Calculations on B4P3Sb (Amm2) with DFT (LDA) yield a formation energy from the elements of -0.14 eV/atom.
With DFT-PBEsol, we obtain for SrSb2 (P21/m) a formation energy from the elements of -0.70 eV/atom.
Calculations on TeAsBr (P21/m) with rev-vdW-DF2 yield a formation energy from the elements of -0.34 eV/atom.
Calculations on MnIr2Sn (Fm-3m) with DFT-r2SCAN yield a formation energy from the elements of -0.33 eV/atom.
With DFT-r2SCAN, we obtain for Pt5Cu7 (Cm) (remark: doubtful: it includes the strain energy of another functional's geometry) a formation energy from the elements of -0.12 eV/atom.
With r2SCAN+rVV10, we obtain for InAu4 (Imma) a formation energy from the elements of -0.09 eV/atom.
With DFT-HSE06, we obtain for MoWNbTa (F-43m) a formation energy from the elements of -0.11 eV/atom.
Calculations on Ga2Te5 (C2/m) with DFT-HSE06 (remark: doubtful: it includes the strain energy of another functional's geometry) yield a formation energy from the elements of -0.02 eV/atom.